DFT results

| Formula | Space group | System | Method | Remark | Result |
|---|---|---|---|---|---|
| reaction Ni(iPr-dad)2* → Ni(iPr-dad)* + iPr-dad* on Al/Ni-terminated NiAl(110) precovered with 12.2 Al per nm² | - | 1.64 nm² cell, iPr-dad: 1,4-diisopropyl-1,4-diazabutadiene | harmonic transition-state theory on r2SCAN+rVV10//rev-vdW-DF2 | the same calculation in rev-vdW-DF2 missed its lab check on clean surfaces' barriers; the barrier may be too high, as the path starts above the reactants' lowest state; no saddle was found on the path; may be too fast, as any rise to the separated fragments isn't counted | log10 of the forward rate constant in s⁻¹ (200 °C) 0.3; log10 of the forward rate constant in s⁻¹ (300 °C) 2.7; log10 of the forward rate constant in s⁻¹ (400 °C) 4.4; log10 of the reaction probability per collision from the gas (300 °C) -5.2 |
| cubic boron nitride | - | O incorporated on the N sublattice adjacent to a vacant B site (ON–VB), charge +1, spin 3/2, about C3v symmetry, nucleus: N with 4 B at 1.57 Å, 2.41 Å from the atom with the most spin, mean of 3 alike | DFT-HSE06 | a state with opposed spins is lower; not HSE06's ground state | net p spin on the atom (in its PAW sphere) 0.044 electrons |
| bare Cu2O(111) | - | C atom (in C11H19O2; bonded to O and 2 C; one of 2 alike) of reacted 2,2,6,6-tetramethyl-3,5-heptanedione (enol) (split into C11H19O2 (on Cu) and H (on O)), coverage 0.81 per nm² | r2SCAN on r2SCAN+rVV10 geometries | another termination may be more stable; the surface is metastable, as it has a lower form; includes a rearrangement of the slab; other products may be lower | Bader charge of C (ground state) 0.75 e; range of the initial-state C 1s shifts over the like atoms (highest less lowest) 0.08 eV |
| carbon | Fd-3m | In_C at the (111) intrinsic stacking fault, net charge 0, dopant plus its carrier, as at high doping levels | DFT-r2SCAN | - | Bader charge of In (on the site nearest the fault plane) 1.36 e; distance from In to its nearest atom (on the site nearest the fault plane) 1.891 Å; Bader charge of In (far from the fault) 1.34 e; distance from In to its nearest atom (far from the fault) 1.888 Å; relaxation volume (far from the fault) 16.5 Å³ |
| 4H-SiC(0001) with 1 ML of H atop the surface Si atoms | - | band of the symmetric N-C stretch of CH3 bonded to N (mixed with the rock of CH3 bonded to N; 3 modes per cell) at the reacting site after the step Si-H* + Hf(NMe2)4 → Si-Hf(NMe2)3* + HNMe2, simulation cell of 1.0 nm² | DFT-PBEsol | the product may have lower forms | harmonic wavenumber (intensity-weighted mean) 960 cm-1 |
| Si dangling bond (backed by two N and one O) with an added SH near the Si2N2O/Si(001) interface | - | a-Si2N2O side of interface 2, d = 3.4 Å | DFT-HSE06 | one site in one model; its depth differs with its charge | net spin moment (charge state 0) 0.00 μB |
| amorphous InGaZnO4 with a surface OH density of 6.9 nm⁻² | - | band of the wag of SiH2 bonded to two O (one mode per cell) at the reacting site after the step O-SiH2(NHtBu)* + H2O → O-SiH2(OH)* + tBuNH2 (earlier: SiH2(NHtBu)2 binds at O-H and loses NHtBu as tBuNH2), simulation cell of 1.2 nm² | r2SCAN+rVV10 | such values missed their lab check in r2SCAN+rVV10; one small patch, and a learned potential made the glass; the product may have lower forms | harmonic wavenumber 935 cm-1; harmonic wavenumber with D in place of H 718 cm-1 |
| reaction AlH2(Cp)* → AlH(Cp)* + H* on Al-terminated Ni2Al3(10-11) | - | - | rev-vdW-DF2 | this method missed its lab check | energy of the transition state relative to the gas-phase reactant -1.81 eV |
| GaN(0001), with OH on three in four of the top Ga atoms and H2O on the rest | - | reaction O-H* + Ti(NMe2)4 → O-Ti(NMe2)3* + HNMe2 (first ligand exchange), surface supercell of 1.05 nm² | r2SCAN+rVV10 | the polar slab has an unscreened field | zero-point correction to the adsorption energy before reaction -0.01 eV |
| tetragonal rutile tin dioxide | - | C incorporated on the O sublattice (CO), charge -1, C2v symmetry, local vibrational mode: the only one, mainly a stretch of Sn-C | RPBE at r2SCAN's lattice | its lab check passed, but had no case like this | harmonic wavenumber 903 cm-1 |
| m-hafnium oxide | - | N incorporated on the O sublattice adjacent to Ta incorporated on the Hf sublattice (NO–TaHf), oxygen site having 3 hafnium neighbours, mean distance 2.08 Å, excess of spin-up over spin-down worth 1 μB at charge +3 and 0 μB at charge +2, charge +2 relaxed to a metastable form | HISS | one charge is never the lowest (negative U); the pair isn't bound at some charges; the host also self-traps holes; such values missed their lab check | vertical emission energy if radiative (hole capture at charge +2) 0.97 eV; vertical photoionization energy (hole release from charge +3) 3.76 eV |
| bare Rh(111) surface | - | ordered monolayer of the phosphonic acid C4H11O3P (R-PO(OH)2 → RPO3* + H2, R = butyl), surface density 3.22 molecules per nm², 1 in each cell | rev-vdW-DF2 | not checked against measurements | reaction energy per molecule (from the uncoated surface and the gas, negative if favourable) -1.13 eV; reaction energy per area (from the uncoated surface and the gas, negative if favourable) -3.7 eV/nm²; work function of the uncoated surface 5.46 eV |
| amorphous Ga-Zn oxide (Ga:Zn = 5:1) | - | Ga atom (neighbours O at 1.82, 1.84, 1.86 and 1.87 Å; nearest metal Zn at 2.76 Å; 3.96 Å from the defect) at an O vacancy (charge +2; the missing O was bonded to 2 Ga and 1 Zn; nearest metals Zn at 2.2 Å, Ga at 2.4 Å, Ga at 2.9 Å, Zn at 3.3 Å and Ga at 3.3 Å) | HSE06 on r2SCAN geometries | such values missed their lab check; a learned potential made the glass; includes a lasting rearrangement of the glass | quadrupole coupling C_Q of ⁷¹Ga 12.5 MHz; field-gradient asymmetry η 0.30 |
| glassy GeSe | - | reaction Ge-Se + HCl → Ge-Cl + H-Se of one molecule with one Ge-Se bond, on average for 3 bonds taken as representative | rev-vdW-DF2 on r2SCAN+rVV10 geometries | the same calculation in r2SCAN+rVV10 missed its lab check on reaction energies; a learned potential made the glass; many such bonds gave no path; at some sites the attacked bond doesn't fully break | reaction energy (from the free gas and the empty glass, negative if favourable) 0.71 eV |
| non-crystalline In2O3 | - | In atom (bonded to 6 O; 3.91 Å from the defect) at an O vacancy holding one H (charge -1; as H on metal; the missing O was bonded to 3 In; nearest metals In at 1.7 Å, In at 1.9 Å, In at 2.2 Å, In at 3.3 Å and In at 3.7 Å) | LAK on r2SCAN geometries | such values missed their lab check, which had only other elements; a learned potential made the glass; the structure isn't a minimum in HSE06; it may ionize in a larger cell; metals trap two of the electrons, and in HSE06 such forms are almost never as stable as charge +1 | quadrupole coupling C_Q of ¹¹⁵In 261 MHz |
| Al(CH3CH(CH2)CH3)2(acac) adsorbed on Al/Cu-terminated θ-CuAl2(101) | - | acac: acetylacetonate | r2SCAN+rVV10//rev-vdW-DF2 | the same calculation in rev-vdW-DF2 missed its lab check on binding energies | harmonic free energy of adsorption at 10 Pa (200 °C) 0.29 eV; harmonic free energy of adsorption at 10 Pa (300 °C) 0.63 eV; harmonic free energy of adsorption at 10 Pa (400 °C) 0.97 eV |
| Ta(HI)(NH)I4_ad on N-term. ε-TaN(10-11) | - | - | optB88-vdW//rev-vdW-DF2 | the same calculation in rev-vdW-DF2 missed its lab check; some starts fell apart, so it may be short-lived | formation energy (against Ta(s), HI(g), NH3(g) and H2(g)) -7.52 eV |
| bare tetragonal W2N(001), of the β-Mo2N type | - | etch step *NH + HF(g) → F (on 1 W) + *NH-H (HF splitting its H-F bond; once the site has reacted with 1 HF), cell area 1.46 nm² | RPBE//r2SCAN+rVV10 | not checked against measurements; its electronic state is in doubt; the surface is metastable, as it has a lower form | adsorption energy before reaction (negative if bound) -0.33 eV; reaction energy (from the separated reactants to the product) -1.65 eV |
| Ge | Fd-3m | N on Ge's site at the perfect screw dislocation, Burgers vector 1/2⟨110⟩, line along ⟨110⟩, core structure: glide set, reconstructed with a double period, one defect per 16.1 Å of line | HSE06 on r2SCAN geometries | the same calculation in r2SCAN missed its lab check in Si; an electronic state is unsure | binding energy to the dislocation (positive if they attract, charge -1) 1.67 eV |
| niobium nitride | P-6m2 | vacancy-assisted In migration, N-substitutional, in a pair with V_N, rich limits at Δμi = 0 or zero vacancy formation energy, whichever is reached first, without other compounds | RPBE on r2SCAN geometries | the same calculation in r2SCAN missed its lab check; diffusion in real samples may be far faster | activation energy of diffusion with equilibrium vacancies (Nb-rich) 4.15 eV; activation energy of diffusion with equilibrium vacancies (N-rich) 6.06 eV |
| non-crystalline In–Ga–Zn oxide with [In]:[Ga]:[Zn] = 1:4:1 | - | Ga atom (neighbours O at 1.83, 1.84 and 1.89 Å; H at 1.56 Å; nearest metal Ga at 3.12 Å; 1.5 Å from the defect) at an O vacancy holding two H (charge +2; as one H on metal and a hydroxyl; the missing O was bonded to 3 Ga; nearest metals Ga at 1.5 Å, Zn at 2.9 Å, Ga at 3.0 Å, Ga at 3.0 Å and Ga at 3.0 Å) | r2SCAN ΔSCF | not checked against measurements; a learned potential made the glass; includes a lasting rearrangement of the glass; without the cell's charged background, about 0.2 eV higher per unit of positive charge | core-level Ga 2p binding-energy shift (relative to its element's mean in the defect-free film) -0.31 eV |
| bare anatase TiO2(101) | - | surface Ti atom (bonded to 5 O, and to Cl of the adsorbate; 0.8 Å below the adsorbate-free surface's top heavy atom; one of 2 alike) beside intact adsorbed SiH2Cl2, coverage 0.86 per nm² | r2SCAN ΔSCF on r2SCAN+rVV10 geometries | its lab check passed, but had no case like this; its calibration, in a metal, may not carry over; at best metastable, as a reacted form is lower; less sure for a transition metal in a compound | core-level Ti 2p3/2 binding energy (from the vacuum level of the adsorbate-free surface, calibrated to one measured line) 463.29 eV |
| intermetallic Cu2Al3 | P-3m1 | O interstitial adjacent to a vacant Al site (O_i–Vac_Al), empty 1a site of the Al sublattice | PBEsol + defect scattering theory | not checked against measurements; only metastable, as the same atoms are lower as a pair | residual resistivity in the dilute limit (averaged over directions) 27.8 μΩ cm per at.% |
| Re(0001) clean surface | - | reaction ZnEt2 → ZnEt* + Et* (dissociative adsorption), surface supercell of 1.05 nm² | r2SCAN+rVV10 | this method missed its lab check on barriers; no saddle was found | activation barrier (from the start of the path) 0.00 eV |